We ran PBEsol on HSE06 geometries on an interstitial Tc atom (Tcᵢ) in diamond cubic silicon (Fd3̄m) (charge 0, spin 1/2, about D2d symmetry, nucleus: Tc with 10 Si at 2.43 to 2.74 Å, part of the defect and with the most spin) (remark: transition-metal guests' couplings missed their lab check; not a gapped ground state in this method; sensitive to the k-mesh; the orbital term is left out, and may be large) and found that its isotropic ⁹⁹Tc hyperfine coupling a is -62.2 MHz and its axial ⁹⁹Tc hyperfine coupling b (A∥ = a + 2b) is -16.2 MHz.